DFT results

Q: What does r2SCAN ΔSCF on r2SCAN+rVV10 geometries give for a surface Ni atom (bonded to 4 Si, and to Cl of the adsorbate; 0.1 Å above the adsorbate-free surface's top heavy atom; one of 2 alike) beside intact adsorbed PCl3 on bare NiSi(010), in the setting Pnma, whose b is the shortest axis (coverage 0.89 per nm²) (remark: its lab check passed, but had no case like this; the thin slab distorts; the surface is metastable, as it has a lower form; its calibration, in a metal, may not carry over; at best metastable, as a reacted form is lower)?
A: The core-level Ni 2p3/2 binding energy (from the Fermi level, calibrated to one measured line) is 852.95 eV.

Task: estimate the PBEsol ΔSCF on r2SCAN+rVV10 geometries result for a Ni atom (in C5H5Ni; bonded to 5 C, and to 3 O of the surface) of the adsorbed product of the step O-H* + NiCp2 → O-Ni(C5H5)* + CpH on (0001)-oriented α-Al2O3 with its surface hydroxylated to 15.3 bridging OH per nm² (coverage 0.73 × 10¹⁴ cm⁻²) (remark: its lab check passed, but had no case like this; its calibration, in a metal, may not carry over; the product may have lower forms; about the mean of a spin-split line; functionals disagree widely; less sure for a transition metal in a compound).
Answer: core-level Ni 2p3/2 binding energy (from the vacuum level of the adsorbate-free surface, calibrated to one measured line) 857.50 eV